According to r²SCAN, M-YTaO4 (C2/c) (at 600 K) has a median phonon MFP for thermal transport of 8.3 nm, a median speed of heat-carrying phonons of 2.9 km/s and a κ-weighted median phonon relaxation time of 2.6 ps.

At the r2SCAN+rVV10 level, ZnIn2Te2S2 (P1) (at 600 K) shows a median phonon MFP for thermal transport of 50 nm, a median speed of heat-carrying phonons of 1.9 km/s and a κ-weighted median phonon relaxation time of 23 ps.